CuInS₂(101)/RuAs₂(001) junction by r2SCAN+rVV10 with HSE06 band edges -> valence-band offset (CuInS₂ minus RuAs₂) -0.273 eV, conduction-band offset (CuInS₂ minus RuAs₂) -0.0827 eV
F-43m ZnTe(100) on I4/mmm Sr3Ti2O7(001) by r2SCAN+rVV10 with HSE06 band edges -> valence-band offset (ZnTe minus Sr₃Ti₂O₇) 2.20 eV, conduction-band offset (ZnTe minus Sr₃Ti₂O₇) 0.778 eV
tetragonal BaTiO₃(110)/Ba₃V₂O₈(01-12) junction by r2SCAN+rVV10 with HSE06 band edges -> valence-band offset (BaTiO₃ minus Ba₃V₂O₈) 0.413 eV, conduction-band offset (BaTiO₃ minus Ba₃V₂O₈) -1.64 eV
Rb₂S(111)/WSe₂(0001) junction by r2SCAN+rVV10 with HSE06 band edges -> valence-band offset (Rb₂S minus WSe₂) 0.349 eV, conduction-band offset (Rb₂S minus WSe₂) 1.89 eV
I-42d CdSnP2(110) on Fddd Ag2SeO4(011) by r2SCAN+rVV10 with HSE06 band edges -> valence-band offset (CdSnP₂ minus Ag₂SeO₄) 1.34 eV, conduction-band offset (CdSnP₂ minus Ag₂SeO₄) 0.501 eV
Pm-3m CsAu(100) on P3121 Te(10-10) by r2SCAN+rVV10 with HSE06 band edges -> valence-band offset (CsAu minus Te) -0.750 eV, conduction-band offset (CsAu minus Te) -0.0919 eV
BaF₂(111)/SnSb₂Te₄(0001) junction by r2SCAN+rVV10 with HSE06 band edges -> valence-band offset (BaF₂ minus SnSb₂Te₄) -4.22 eV, conduction-band offset (BaF₂ minus SnSb₂Te₄) 4.39 eV
BaS(100)/La₂Si₂O₇(100) junction by r2SCAN+rVV10 with HSE06 band edges -> valence-band offset (BaS minus La₂Si₂O₇) 1.97 eV, conduction-band offset (BaS minus La₂Si₂O₇) -1.91 eV